| compound | symmetry | system | functional | remark | result |
|---|---|---|---|---|---|
| CH2CHC(a) → CHCHC(a) + H(a) on CoSi(100)-Co/Si | - | - | rev-vdW-DF2 | not checked against measurements | ΔE_rxn (species adsorbed separately) 0.28 eV |
| non-crystalline In-Ga oxide of metal composition In:Ga = 1:1 | - | O atom (neighbours Ga at 1.88 Å (which has 4 O), In at 2.22 Å (5 O), In at 2.23 Å (6 O), In at 2.37 Å (6 O); 3.46 Å from the defect) at an O vacancy (charge +1; the missing O was bonded to 2 In and 1 Ga; nearest metals In at 1.9 Å, In at 2.0 Å, Ga at 2.3 Å, Ga at 3.6 Å and Ga at 3.6 Å) | HSE06 on r²SCAN geometries | a learned potential made the glass; this form is never the stable one in HSE06 | spin-up minus spin-down s-electron count in the atomic PAW sphere 0.005 electrons; p spin population ρ_p inside the atom's PAW sphere 0.040 electrons |
| Ge | Fd-3m | under a constant hydrostatic tension of 2 GPa, in tension along [100], other stresses relaxed, stress and strain counted from the hydrostatic state | DFT-PBEsol | - | true axial stress σ_t under 1% tensile strain 0.89 GPa; true axial stress σ_t under 2.5% tensile strain 2.18 GPa; true axial stress σ_t under 5% tensile strain 4.32 GPa; true axial stress σ_t under 7.5% tensile strain 6.39 GPa; true axial stress σ_t under 10% tensile strain 8.28 GPa; true axial stress σ_t under 12.5% tensile strain 9.85 GPa |
| MnP-type NiSi | Pnma | W migration by the vacancy mechanism, path: the lowest for long-range travel along one line, on Ni's site, paired with a vacancy of Ni | RPBE | not checked against measurements | migration energy 2.02 eV |
| corundum (Al2O3) | - | Bi substitutional on Al | DD-RSH-CAM | a charge may not be stable | ZPL energy for electron capture by the +1 charge state 5.90 eV; Franck-Condon shift d_FC for capture of an electron by a center of charge +1 1.33 eV; average phonon energy for electron capture in charge state +1 94 meV; lower-bound estimate of the Huang–Rhys parameter S for electron trapping in charge state +1 14.2; classical electron capture barrier for charge state +1 3.92 eV; peak emission energy E_em for electron capture at charge +1 (if radiative) 4.57 eV |
| bare ruthenium(0001) | - | reaction [C2H2N3]H* + Ru(EtCp)2 → [C2H2N3]Ru(EtCp)* + EtCpH (Ru(EtCp)2 = bis(ethylcyclopentadienyl)ruthenium) at a full inhibitor layer of 1,2,4-triazole (bound by triazole → C2H3N3*; 3.8 per nm²), less one molecule per cell,, in-plane cell area 1.57 nm² | r²SCAN+rVV10 | an unconfirmed saddle | transition-state H–C distance (reacting atoms) 1.29 Å; transition-state Ru–N distance (reacting atoms) 2.20 Å; transition-state N–H distance (reacting atoms) 1.42 Å; shortest reacting Ru–C distance at the TS (of 5) 2.49 Å; largest of 5 reacting Ru–C interatomic distances at the saddle point 3.70 Å |
| wurtzite ZnO | P63mc | As on Zn's site, charge +2, spin 1/2, about C3v symmetry | r²SCAN on HSE06 geometries | this charge is never the stable one | total arsenic spin population 0.21 electrons; total oxygen spin population 0.70 electrons; total zinc spin population 0.10 electrons |
| reaction Al(acac)(CH3)2* → Al(acac)(CH3)* + CH3* on Al/Sc-terminated Al3Sc(111) | - | acac: acetylacetonate | RPBE//rev-vdW-DF2 | the reactant is unbound in this method, so this means little | energy barrier for the surface reaction from the adsorbed initial state 0.76 eV |